DFT results

We ran PET-MAD-S 1.6 (machine-learned potential) on the (100) CaScSe2 surface [P4/nmm] (t_film = 6.0 Å) and found that its γ_surf is 0.92 J m-2.
We ran DFT-r2SCAN on the (11-20) Ti2GaC surface [R-3m] (t_film = 6.1 Å) and found that its γ_surf is 2.53 J m-2.
When CoRu5Ni6Cu3 [P31m] is calculated with DFT-PBEsol, the volume per atom is 11.7 A^3/atom.
We ran DFT-HSE06 on the point defect La(Ir)^× in La8Ir3Te4Se [R-3m] (32-atom simulation cell) and found that its N(E) within ~0.4 eV of E_F is 0.570 states/eV per atom.
When the point defect Dy(Sc) in Sc2Ni2O7 [Fd-3m] (1 of 8 replaced) is calculated with DFT-HSE06, the calculated E_gap (HOMO-LUMO) is 1.277 eV, the net spin magnetic moment per cell is 5 μ_B and the largest single-site spin moment (m_max) is 4.911 μ_B.
When Ba3NiO4 [R-3c] is calculated with DFT-PBEsol, the unit cell dimension a is 7.738 Å and the c-axis length is 16.50 Å.
We ran mBEEF on a 2D sheet of CdI2 [P-3m1] (1L) and found that its conduction band minimum below the vacuum level is 3.91 eV.
We ran HISS on Mo2IrRh [Pmm2] and found that its N(E) within ~0.4 eV of E_F is 0.601 states/eV per atom.
We ran DFT-r2SCAN on the (101) surface of Ta3WMo2 [P4/mmm] (6.1 Å film) and found that its mean NN distance is 2.647 Å, its film thickness measured between the outermost atomic centers is 4.761 Å and its shortest nearest-neighbor distance is 2.625 Å.
When the point defect Au(Pd) in potarite (PdHg) (5% Au doping) is calculated with LAK, the N(E) within ~0.4 eV of E_F is 0.286 states/eV per atom.
When Na2AgP [Cmcm] is calculated with DFT-PBEsol, the calculated largest gap near E_F is 0.624 eV and the calculated E_gap (HOMO-LUMO) is 0.624 eV.
When In3Te [P4/mmm] is calculated with DFT-PBEsol (remark: doubtful), the N(E) within ~0.2 eV of E_F is 0.302 states/eV per atom.
We ran DFT (LDA) on the (010) MgRuGa2 surface [P2_1/c] (t_film = 11.1 Å) and found that its calculated band gap is 0.00 eV.
When Hf2ZrW3N6 [P3] is calculated with HSE03, the calculated band gap is 0.00 eV.
We ran SevenNet-l3i5 (machine-learned potential) on MgTiIrPt [I-4m2] and found that its bulk modulus is 189 GPa.
We ran HSEsol+SOC on a 2D sheet of NbSn2S6 and found that its E_vac − E_F is 6.21 eV.